1. low-density a-InGaZnO4 model with ρ = 5.53 g·cm⁻³, O atom (bonded to 1 In and 2 Zn; 3.83 Å from the defect) at interstitial H (charge +1; as a hydroxyl; nearest metals Ga at 2.5 Å, In at 2.7 Å, In at 2.7 Å, In at 2.8 Å and Zn at 3.1 Å): r²SCAN (remark: not checked against measurements; a learned potential made the glass; without the cell's charged background, about 0.2 eV higher per unit of positive charge; with the core hole its sign may differ) initial-state O 1s binding energy relative to the average for oxygen in the defect-free film 0.11 eV, O 1s BE shift (initial state only, same atom, defective minus pristine) 0.06 eV